Simulation summary

According to r2SCAN+rVV10, Zr<sub>3</sub>AsTe<sub>3</sub> (P2<sub>1</sub>/m, no. 11) has a volume per atom of 25.9 Å3/atom.

At the DFT-HSE06 level, KNd(CO3)2 (Pmn21) (remark: 4f levels left out) shows a computed E<sub>g</sub> of 6.28 eV.

At the r2SCAN+rVV10 level, Cs3Bi2NpS6 (C2/m) shows a heat of formation of -1.27 eV atom⁻¹.

At the DFT-r2SCAN level, AlAg<sub>2</sub>Sr<sub>2</sub> (C2/m, no. 12) shows an average QTAIM atomic volume of Sr of 22.6 Å3, an average QTAIM atomic volume of Ag of 36.8 Å3 and an average QTAIM atomic volume of Al of 21.2 Å3.

According to r2SCAN+rVV10, C15H9NO6 (P-1) has a N 2p PDOS per atom integrated over occupied states of 1.9 and a DOS-weighted average of E − E<sub>VBM</sub> over occupied N 2p states of -8.48 eV.

At the DFT-r2SCAN level, CrInAc<sub>2</sub>S<sub>6</sub> (P2<sub>1</sub>/c, no. 14) shows an average QTAIM charge of In of 1.44 e, an average QTAIM charge of Cr of 1.43 e, an average QTAIM charge of Ac of 2.12 e and an average QTAIM charge of S of -1.19 e.

According to DFT-r2SCAN, YNb2B6 (P6/mmm) has a heat of formation of -0.73 eV atom⁻¹.

At the DFT-r2SCAN level, Ag<sub>4</sub>Mg<sub>5</sub>Sc (P4/mmm, no. 123) shows a plasma frequency of 6.08 eV, a Fermi-surface rms average of v<sub>F</sub> of 7.70 ×10⁵ m/s, a ρ<sub>0λ</sub> product of 11.1 ×10⁻¹⁶ Ω m², a lowest free-carrier plasma energy of 5.88 eV, a largest intraband plasma frequency of 6.18 eV and an electrical resistivity times electron mean free path (ρ·λ) for transport along the best axis of 10.4 ×10⁻¹⁶ Ω m².